Simulation summary

We ran GGA-PBE on the (100) surface of costibite CoSbS (Pmn21) (8.9 Å film) and found that its calculated bandgap is 0.00 eV. In experiments on CoSbS (Pbca), the band gap is 0.69 eV (undoped, from high-temperature resistivity, Arrhenius fit of resistivity).

We ran HSE06@PBE on the neutral Ga vacancy in InGa2N3 (I-4m2, No. 119) (30-atom simulation cell) (remark: doubtful) and found that its calculated largest Eg near the Fermi energy is 0.542 eV.

We ran PET-OMat-S (machine-learned potential) on AlInB4N3P3 (Cm, No. 8) and found that its bulk modulus B is 154 GPa.

When a sheet of HfSnSeS3 is calculated with r2SCAN+D3(BJ), the in-plane ⟨Y2D⟩ is 68.15 N/m.

We ran GGA-PBEsol on Au2In4Ag3Sn (Amm2, No. 38) (remark: doubtful: the cell and its end members may not have kept one structure) and found that its excess enthalpy over a mechanical mixture of Fmm2 AuIn2Sn2 and Fmm2 AuIn2Ag2 is 18.19 meV atom⁻¹.

We ran WC on a sheet of TiBr3 and found that its largest single-site spin moment (m_max) is 0.745 Bohr magnetons.

We ran MACE-MPA-0 (machine-learned potential) on the neutral Si vacancy (site 1 of 4) in GeSi2N4 (Pm, No. 6) (28-atom host supercell, chemical potentials taken from the elemental phases) and found that its formation energy is 11.46 eV.

We ran optB88-vdW on RhCuAl4 (I422, No. 97) and found that its calculated bandgap is 0.00 eV.

We ran PET-OMAD-S (machine-learned potential) on CuGaAsCl (Cc, No. 9) and found that its bulk modulus B is 31 GPa.

When Au incorporated on the Pt sublattice in CoPtSi2 (Pmc21, No. 26) (25% Au-doped) is calculated with MS2, the density of states within about 0.4 eV of the Fermi energy is 0.237 states/eV per atom.

We ran r2SCAN+rVV10 on Ti2CN (P4/mmm, No. 123) and found that its mean atomic volume is 9.7 Å^3/atom.

We ran GGA-PBEsol on the neutral Te vacancy in a sheet of HfSTe (with +2% equibiaxial in-plane strain applied to a 36-atom cell) (remark: doubtful) and found that its work function Φ is 4.51 eV.

We ran GGA-PBE on a (010) film of HfZrO4 (~7 Å thick ({100} of the parent tetragonal lattice)) and found that its VBM depth below vacuum is 5.79 eV.

When Mo2Co2NiSi4 (P3m1, No. 156) is calculated with GGA-PBEsol, the mean atomic volume is 13.4 Å^3/atom.

When In2TeSe (R3m, No. 160) is calculated with HSE06 hybrid DFT, the calculated bandgap is 0.68 eV.

When a ZrTaC2(110) slab (P4/mmm, No. 123) (4.6-Å-thick slab) is calculated with DFT-LDA, the density of states within about 0.2 eV of the Fermi energy is 0.311 states/eV per atom.

We ran DFT-LDA on a Hg2Zn2Se2TeS(11-20) slab (R3m, No. 160) (10.7-Å-thick slab) (remark: doubtful: it includes the strain energy of another functional's geometry) and found that its surface energy is 0.22 J/m².

We ran r2SCAN meta-GGA on Al incorporated on the Sn sublattice in ZnSnO3 (P2/c, No. 13) (25% Al-doped) (remark: doubtful) and found that its net μ_spin per cell is 0.054 Bohr magnetons and its largest single-site spin moment (m_max) is 0.034 Bohr magnetons.

We ran PBE+D3(BJ) on a sheet of HfSnS4 (C2/m, No. 12) (thickness 1 layer) and found that its mean NN distance is 2.551 angstrom, its separation of the outermost nuclei along the surface normal is 2.945 angstrom, its unit-cell parameter a is 3.628 angstrom and its cell parameter along the b axis is 6.360 angstrom.

When anhydrite II (CaSO4) is calculated with PBE0@PBE, the calculated bandgap is 8.91 eV.

When the neutral Si vacancy in willemite-II Si3N4 (I-43d, No. 220) (28-atom simulation cell) is calculated with SCAN, the net μ_spin per cell is 4 Bohr magnetons and the largest single-site spin moment (m_max) is 0.519 Bohr magnetons.

When a sheet of AgBP2S6 (C2, No. 5) (thickness 1 layer) is calculated with r2SCAN+rVV10, the conduction band minimum below the vacuum level is 4.38 eV.

When GeSb2STe3 (R3m, No. 160) is calculated with rev-vdW-DF2, the calculated electronic gap between occupied and empty levels is 0.056 eV.

We ran LAK on TiTaWN3 (P3m1) and found that its density of states within about 0.4 eV of the Fermi energy is 0.233 states/eV per atom.